Formula & Space group & Theory & Result \\
\hline
SnSb3(PO4)4 & Pm & DFT (r2SCAN) & electrons per atom (filled shells, Sb 5p) 1.4; band centre from the valence band top (filled shells, Sb 5p) -4.68 eV; electrons per atom (filled shells, P 3p) 1.1; band centre from the valence band top (filled shells, P 3p) -6.11 eV; electrons per atom (filled shells, O 2p) 5.0; band centre from the valence band top (filled shells, O 2p) -3.96 eV \\
Sc$_{2}$Cr$_{2}$C$_{3}$ & C2/m & r2SCAN with spin–orbit coupling & magnetic anisotropy constant 0.0004 MJ/m³; magnetic anisotropy energy 0.0001 meV per magnetic atom \\
CaY3Ti4O12 & P1 & r2SCAN+U & magnetisation 0.15 T \\
ScCrRh$_{4}$In$_{2}$ & P4/mmm & r2SCAN with spin–orbit coupling & magnetic anisotropy constant 0.50 MJ/m³; magnetic anisotropy energy 0.40 meV per magnetic atom \\